Relaxed structures from a DFT study of Tc on Ti's site in TiO2 (P42/mnm)

They can include metastable forms, forms that only their symmetry keeps from distorting, and reference structures, such as a clean host or a free molecule. Many lattices were held, and may come from another functional. Learned potentials proposed many of the starting structures, and made any amorphous part.

A supercell with the defect (96 O, 1 Tc and 47 Ti atoms, net moment 3 μB), relaxed in HSE06:
144
Lattice="0 9.1924 8.8595 9.1924 0 -8.8595 0 9.1924 -8.8595" pbc="T T T"
O 7.786 7.785 -14.764
O 8.301 5.492 -13.29
Ti 6.899 6.895 -13.283
O 5.493 8.3 -13.29
O 8.3 10.086 -13.277
O 7.789 7.787 -11.809
Ti 4.603 9.192 -11.813
O 6.001 10.598 -11.81
O 7.788 12.384 -11.81
O 8.298 5.488 -10.334
Ti 6.893 6.891 -10.333
O 5.49 8.297 -10.335
O 3.705 10.087 -10.337
O 8.3 10.087 -10.333
Ti 6.902 11.5 -10.345
O 5.491 12.895 -10.335
O 8.3 14.682 -10.338
O 7.792 3.186 -8.859
Ti 4.598 4.597 -8.858
Ti 9.184 4.591 -8.86
O 6.001 5.999 -8.859
O 3.187 7.791 -8.86
O 7.788 7.787 -8.859
Ti 4.604 9.203 -8.858
O 6 10.597 -8.859
O 3.193 12.384 -8.859
O 7.789 12.386 -8.859
Ti 4.605 13.795 -8.86
Ti 9.188 13.787 -8.857
Ti 6.883 2.282 -7.389
O 5.489 3.704 -7.383
O 3.705 5.488 -7.383
O 8.298 5.487 -7.384
Ti 2.295 6.886 -7.38
Ti 6.894 6.897 -7.384
O 5.489 8.297 -7.384
O 3.705 10.086 -7.381
O 8.299 10.087 -7.386
Ti 2.31 11.512 -7.379
Ti 6.891 11.487 -7.383
O 5.491 12.895 -7.383
O 8.301 14.681 -7.381
Ti 6.889 16.097 -7.369
O 8.284 0.908 -7.336
O 0.91 8.284 -7.336
O 5.995 1.409 -5.9
O 3.193 3.192 -5.907
O 7.785 3.198 -5.899
Ti 4.597 4.591 -5.909
Ti 9.178 4.585 -5.904
O 1.41 5.994 -5.899
O 6.001 6 -5.906
O 3.199 7.783 -5.899
O 7.788 7.787 -5.909
Ti 0.013 9.2 -5.879
Ti 4.588 9.188 -5.907
O 1.408 10.599 -5.903
O 6.001 10.598 -5.909
O 3.194 12.386 -5.904
O 7.788 12.385 -5.908
Ti 4.602 13.792 -5.906
Ti 9.19 13.793 -5.907
O 6 15.191 -5.904
Ti 6.895 2.305 -4.43
O 0.893 3.7 -4.429
O 5.49 3.703 -4.428
O 3.704 5.489 -4.428
O 8.301 5.491 -4.429
Ti 2.308 6.89 -4.425
Ti 6.892 6.892 -4.434
O 0.896 8.298 -4.417
O 5.493 8.3 -4.428
O 3.702 10.085 -4.43
O 8.299 10.086 -4.441
Ti 2.296 11.487 -4.426
Ti 6.887 11.499 -4.435
O 0.894 12.893 -4.43
O 5.49 12.895 -4.431
O 3.704 14.682 -4.431
Ti 2.304 16.087 -4.429
O 3.195 3.193 -2.956
Ti 0.001 4.589 -2.953
Ti 4.59 4.589 -2.954
O 1.407 5.999 -2.95
O 6 5.999 -2.956
O 3.194 7.786 -2.95
O 7.786 7.785 -2.956
Ti 4.602 9.193 -2.954
Ti 9.181 9.188 -2.98
O 1.406 10.597 -2.95
O 5.996 10.601 -2.959
O 3.194 12.385 -2.953
O 7.784 12.39 -2.959
Ti 0.019 13.804 -2.952
Ti 4.591 13.791 -2.951
O 1.409 15.187 -2.96
O 6.001 15.192 -2.953
O 3.199 16.976 -2.96
Ti 0 9.19 -2.943
Ti 2.304 2.299 -1.485
O 0.894 3.703 -1.478
O 3.703 5.488 -1.476
Ti 2.297 6.888 -1.475
Ti 6.886 6.882 -1.483
O 0.895 8.297 -1.473
O 5.49 8.298 -1.478
O 3.705 10.087 -1.475
O 8.286 10.1 -1.523
Ti 2.298 11.492 -1.475
Ti 6.888 11.495 -1.48
O 0.897 12.897 -1.475
O 5.489 12.896 -1.476
O 3.705 14.681 -1.477
Ti 2.308 16.098 -1.468
O 0.91 17.477 -1.522
Tc 0.002 0 -0.001
O 1.413 1.412 0
O 1.406 5.999 0
O 6.001 6 -0.001
O 3.195 7.788 0
O 7.782 7.781 0
Ti 0.003 9.194 0
Ti 4.579 9.178 -0.003
O 1.406 10.597 0
O 6.008 10.594 0
O 3.193 12.385 0
O 1.403 15.2 0
O 0.895 3.702 1.478
O 3.704 5.489 1.476
Ti 2.29 6.88 1.484
O 0.895 8.298 1.473
O 5.491 8.298 1.478
O 3.704 10.087 1.475
Ti 2.302 11.495 1.475
O 0.896 12.896 1.475
Ti 0 9.19 2.944
O 1.407 6 2.951
O 3.194 7.787 2.95
Ti 4.592 9.194 2.956
O 1.406 10.597 2.95
O 0.895 8.298 4.417
O 3.702 10.084 4.43
Ti 2.29 11.484 4.426
O 1.409 10.6 5.904
